We ran DFT (r2SCAN) on an In atom (with a share of the trapped electrons; neighbours O at 2.18, 2.19, 2.20 and 2.25 Å; nearest metal In at 3.04 Å; 2.29 Å from the defect) at interstitial H (charge -1; as a hydroxyl; nearest metals In at 2.3 Å, In at 2.6 Å, In at 2.7 Å, In at 2.8 Å and In at 3.0 Å) in In2O3 in the amorphous state (remark: not checked against measurements; a learned potential made the glass; it may ionize in a larger cell; metals trap two of the electrons, and in HSE06 such forms are almost never as stable as charge +1; includes a lasting rearrangement of the glass; without the cell's charged background, about 0.2 eV higher per unit of positive charge; with the core hole its sign may differ) and found that its initial-state In 1s binding-energy shift (relative to its element's mean in the defect-free film) is 0.68 eV and its initial-state In 1s binding-energy shift (relative to the same atom without the defect) is 0.27 eV.
When the elementary step Al(CH3)Cl2* → AlCl2* + CH3* on NiAl(110) with mixed Al/Ni termination is calculated with optB88-vdW//rev-vdW-DF2 (remark: this method puts whole depositions too far uphill), the reaction energy (each species adsorbed separately) is 0.58 eV.
We ran HSE06-D3(BJ)//r2SCAN+rVV10 on the etch step (*Si)2(*SiF)Si• + Cl2(g) → (*Si)2(*SiF)SiCl + Cl(g) (the dangling bond taking Cl from Cl2) on Si(100)-(2×1), with one F on each dimer atom (1.18 nm² cell) (remark: this method missed its lab check on barriers; no saddle was found; other bonds change too; semilocal DFT tends to lower or remove radicals' barriers; the barrier from the intact adsorbed state is unknown; the path was followed in a higher electronic state) and found that its overall barrier (largest rise from any state to a later one, desorption included) is 1.79 eV.
When an N atom (in C4H11NSi; bonded to 2 C and Si; accepting an H bond from O) of the adsorbed product of the step O-SiMe2(NMe2)* + H → O-SiMe2(NMeCH2)* + H2 (earlier: SiMe2(NMe2)2 binds at O-H and loses NMe2 as HNMe2) on α-cristobalite SiO2(101) slab with single (Q3) silanols at a coverage of 4.9 nm⁻² (coverage 0.61 × 10¹⁴ cm⁻²) is calculated with r2SCAN on r2SCAN+rVV10 geometries (remark: the product may have lower forms), the Bader charge of N (ground state) is -1.55 e, the Bader charge of N (with the core hole, counting its charge) is -1.35 e and the adsorbate's gain of Bader electrons with the core hole (which overstates the charge transfer) is 0.11.
We ran r2SCAN ΔSCF on r2SCAN+rVV10 geometries on an N atom (bonded to O, and to 3 Ir of the surface) of intact adsorbed NO on bare Ir(111) (coverage 0.98 per nm²) (remark: not checked against measurements) and found that its core-level N 1s binding-energy shift (relative to N bonded to 3 H in gaseous NH3, after adding the adsorbate-free surface's work function) is 0.58 eV, its initial-state part of the N 1s shift (relative to N bonded to 3 H in gaseous NH3, after adding the adsorbate-free surface's work function) is 6.07 eV and its final-state (screening) part of the N 1s shift (relative to N bonded to 3 H in gaseous NH3, after adding the adsorbate-free surface's work function) is -5.49 eV.
When the reaction HfCp(NMe2)3 → Hf(C5H5)(NMe2)2* + NMe2* (HfCp(NMe2)3 = (cyclopentadienyl)tris(dimethylamido)hafnium) at a full inhibitor layer of aniline (bound by aniline → C6H6N* + ½ H2; 1.9 per nm²) on bare Ru(0001) (1.57 nm² cell, gas at 10 Pa) is calculated with transition-state theory on rev-vdW-DF2//r2SCAN+rVV10 (remark: not checked against measurements; an unconfirmed saddle; with estimated vibrations), the log10 of the net rate per site in s⁻¹, ignoring competing reactions (150 °C) is -23.0, the log10 of the net rate per site in s⁻¹, ignoring competing reactions (250 °C) is -19.9 and the log10 of the net rate per site in s⁻¹, ignoring competing reactions (350 °C) is -17.8.
When interstitial Si in β-Si3N4 (charge -1, Cs symmetry, atom: the defect's Si, with 1 N and 2 Si as neighbours) is calculated with RPBE at r2SCAN's lattice, the single-atom (Einstein) wavenumber (stiffest axis, with all other atoms held) is 386 cm-1.
We ran HSE06 + Boltzmann transport with a constant mean free path on tetragonal YC2 (I4/mmm) (r2SCAN structure) (remark: the same calculation in r2SCAN missed its lab check) and found that its apparent carrier density from the size of the mean Hall coefficient at 295 K is 2.58 ×10²² cm⁻³ and its Hall mobility at 295 K per nm of mean free path is 2.26 cm²/(V s).
We ran r2SCAN with HSE06 band edges on H substituting for As in CuAu-ordered Ga0.5Al0.5As (P-4m2) (ordered alloy, at the chemical-potential limit that minimizes the defect formation energy, μ_H = -0.71 eV and μ_As = -0.9 eV referenced to the elements) (remark: an unsure finite-size correction; not checked against measurements) and found that its formation energy with Fermi level at valence band top (charge -3) is 8.28 eV.
We ran transition-state theory on r2SCAN+rVV10 on MoCl5 adsorbed on a full inhibitor layer of acetic acid (bound by AcOH + OH* → C2H3O2* + H2O; 3.8 per nm²), less one molecule per cell, on amorphous RuO2 film on Ru(0001) bearing 3.8 OH/nm² (model of the native oxide on Ru) (1.57 nm² supercell) (remark: not checked against measurements; one patch of a glass that a learned potential made; the reference layer relaxed to a lower form; with estimated vibrations) and found that its Arrhenius activation energy of molecular desorption (400 °C) is 1.93 eV, its log10 of the prefactor of molecular desorption in s⁻¹ (400 °C) is 19.0, its log10 of the rate constant of molecular desorption in s⁻¹ (250 °C) is 0.4, its log10 of the rate constant of molecular desorption in s⁻¹ (400 °C) is 4.6 and its log10 of the rate constant of molecular desorption in s⁻¹ (550 °C) is 7.2.
We ran rev-vdW-DF2 on r2SCAN+rVV10 geometries on the reaction P=O + HF → P(F)-OH of one molecule with one P=O bond in P2O5-SiO2 glass with an atomic ratio Si:P of 8:1 (model composition Si32P4O74) (one reacting P=O bond (1.46 Å, chosen for a low TS), attacked P center bonded to 4 O in all, the bond's O to 1 P) (remark: the same calculation in r2SCAN+rVV10 missed its lab check on reaction energies; the glass is a bond-switching model) and found that its reaction energy (from the free gas and the empty glass, negative if favourable) is -0.10 eV.
We ran DFT (r2SCAN) on an O atom (of a hydroxyl; neighbours Zn at 2.01 Å (which has 4 O), Zn at 2.10 Å (4 O), Zn at 2.19 Å (4 O); H at 0.988 Å; 0.99 Å from the defect) at interstitial H (charge -1; as a hydroxyl; nearest metals Zn at 2.4 Å, Zn at 2.5 Å, Zn at 2.6 Å, In at 3.1 Å and Ga at 3.3 Å) in amorphous InGaZnO4 with a low mass density of 5.24 g cm⁻³ (remark: such values missed their lab check; a learned potential made the glass; metals trap two of the electrons, and in HSE06 such forms are almost never as stable as charge +1; includes a lasting rearrangement of the glass) and found that its quadrupole coupling C_Q of ¹⁷O is -4.69 MHz and its field-gradient asymmetry η is 0.84.
We ran optB88-vdW//r2SCAN+rVV10 on an inhibitor layer of 1,3-diisopropylimidazol-2-ylidene (bound by IiPr → C9H15N2* + ½ H2) on clean W(110) surface (1.48 nm² supercell) (remark: r2SCAN+rVV10 missed its lab check on layers' densities and losses) and found that its reaction energy per added molecule (from 0 to 0.7 per nm²) is -3.24 eV, its reaction energy per added molecule (from 0.7 to 1.3 per nm²) is -3.12 eV and its reaction energy per added molecule (from 1.3 to 2 per nm²) is -1.32 eV.
When Pt substituting for Si in 4H-SiC (h configuration on the Si sublattice, M(q = +1) = 1 μ_B, M(q = 0) = 2 μ_B) is calculated with DD-r2SCAN + one-dimensional multiphonon theory with HSE06 coupling (remark: the spin is unsure; from an extrapolated curve; other routes probably dominate; such values missed their lab check badly, and real capture can be far faster), the direct multiphonon capture cross-section at 300 K (hole capture at charge 0) is 9.3e-20 cm².
We ran ωB97X-D3(BJ) on gaseous Ga(SH)⁺ (doublet, cation of: (sulfanyl)gallium) and found that its Hirshfeld charge on the Ga atom is 0.81 e, its Hirshfeld charge on the sulfanyl ligand is 0.19 e, its Hirshfeld spin population on the Ga atom is 0.58 and its Hirshfeld spin population on the sulfanyl ligand is 0.42.
When gaseous ZrCl3(NHtBu) (name: (tert-butylamido)trichlorozirconium) is calculated with ωB97X-D3(BJ), the shortest Zr-Cl distance (center to ligand) is 2.332 Å, the longest Zr-Cl distance (center to ligand) is 2.350 Å, the Zr-N distance is 1.980 Å, the smallest Cl-Zr-Cl angle is 110 degrees, the largest Cl-Zr-Cl angle is 111 degrees and the smallest Cl-Zr-N angle is 104 degrees.